Computed values

* a-SiO2 (4.1 OH/nm²), reaction O-H* + RuCpEt(CO)2 → O-Ru(C5H5)(CO)2* + C2H6 (RuCpEt(CO)2 = dicarbonyl(cyclopentadienyl)(ethyl)ruthenium) at a full inhibitor layer of acetic acid (bound by AcOH + OH* → C2H3O2* + H2O; 3.4 per nm²), less one molecule per cell,, 1.45 nm² supercell, gas pressure 10 Pa: transition-state theory on optB88-vdW//r2SCAN+rVV10 (remark: not checked against measurements; one patch of a glass that a learned potential made; the slab has a lower form; with estimated vibrations) common logarithm of the net per-site reaction rate in s⁻¹ at 150 °C, competition from other reactions ignored -8.0, common logarithm of the net per-site reaction rate in s⁻¹ at 250 °C, competition from other reactions ignored -6.7, common logarithm of the net per-site reaction rate in s⁻¹ at 350 °C, competition from other reactions ignored -5.8
* clean (0001) facet of Ru, reaction [C6H6N]* + Al(iBu)3 → iBu* + [C6H6N]Al(iBu)2* (Al(iBu)3 = triisobutylaluminium) at a full inhibitor layer of aniline (bound by aniline → C6H6N* + ½ H2; 1.9 per nm²), 1.57 nm² supercell, gas pressure 10 Pa: transition-state theory on r2SCAN+rVV10 (remark: not checked against measurements; a higher saddle may lie on the way; an unconfirmed saddle; the product can fall back, so it assumes a further step that takes 1 s; with estimated vibrations) common logarithm of the net per-site reaction rate in s⁻¹ at 150 °C, competition from other reactions ignored -6.8, common logarithm of the net per-site reaction rate in s⁻¹ at 250 °C, competition from other reactions ignored -5.5, common logarithm of the net per-site reaction rate in s⁻¹ at 350 °C, competition from other reactions ignored -4.6